First-principles data

MnO7P2 (space group P-1, triclinic) was studied in r2SCAN+U shifted to the HSE06 gap, where its real part of the refractive index at 589 nm with the electric field 46° off the b axis equals 1.91, its index of refraction at 589 nm for light polarized 20° from the c-axis equals 2.00 and its index of refraction at 31° to the a-axis for a wavelength of 589 nm equals 2.06.
CuMo5Nb6 (space group Immm, orthorhombic) was studied in r²SCAN, where its spectral extent of optical hyperbolicity equals 0.00 eV and its mean imaginary dielectric constant ε₂ due to interband transitions at wavelengths of 800 to 2500 nm equals 71.
Within r2SCAN+rVV10, InSSeY (space group P-6m2, hexagonal) is found to have a stiffness coefficient c11 of 78.1 GPa, a stiffness coefficient c12 of 27.6 GPa, a stiffness coefficient c13 of 27.8 GPa, a stiffness coefficient c33 of 88.6 GPa and a stiffness coefficient c44 of 23.0 GPa.
Ba2EuCmO6 (space group Fm-3m, cubic) was studied in r²SCAN, where its cell volume per atom equals 17 Å^3/atom.
Within r2SCAN+rVV10, C8H8N6O12 (space group P-1, triclinic) is found to have a ΔH_f of -0.3 eV atom⁻¹.
Within r²SCAN, TiTa2Nb6 (space group C2/m) is found to have a density of states at the Fermi level with spin-orbit coupling of 1.37 per eV per atom and a cohesion energy calculated with SO coupling of 6.41 eV atom⁻¹.
Within r²SCAN, ErPtAl (space group Pnma) is found to have a real relative permittivity (n² − k²) at 633 nm of -3.0 and an ε″(633 nm) of 16.
Within r2SCAN+rVV10, Ag2BaS2Se2Si (space group C2, monoclinic) is found to have a shear modulus G of 18.5 GPa, a Young modulus of 49.1 GPa, a transverse contraction ratio of 0.33, a calculated density of 5.17 g/cc, a bulk modulus −V(∂P/∂V) of 43.5 GPa and a universal anisotropy index A^U of 0.63.